{"formula": "Ga3AlSb3As", "sg": "Amm2", "xc": "MACE-MPA-0 (machine-learned potential)", "K_0 [GPa]": 51}
{"formula": "LaScNiS3", "sg": "P21/m", "xc": "GGA-PBEsol", "K_0 [GPa]": 88}
{"formula": "LaGa2Si2", "sg": "P-3m1", "xc": "GGA-PBEsol", "K_0 [GPa]": 75}
{"formula": "Sr2ZnGeN", "sg": "P21/m", "xc": "PET-OMat-S (machine-learned potential)", "K_0 [GPa]": 45}
{"formula": "BaSrSH2", "sg": "C2/m", "xc": "PET-MAD-S 1.6 (machine-learned potential)", "K_0 [GPa]": 41}
{"formula": "Hf2Zr2NbN5", "sg": "I4mm", "xc": "MACE-MPA-0 (machine-learned potential)", "K_0 [GPa]": 272}
{"formula": "Mg2HgSe3", "sg": "Cc", "xc": "MACE-MPA-0 (machine-learned potential)", "K_0 [GPa]": 43}
{"formula": "Cd4HfSn3O12", "sg": "P-1", "xc": "SevenNet-0 (machine-learned potential)", "K_0 [GPa]": 165}